Computed values

Task: estimate the DFT (LDA) result for LaYV2O8 (space group I-4m2).
Answer: E$_{form}$ -3.34 eV/atom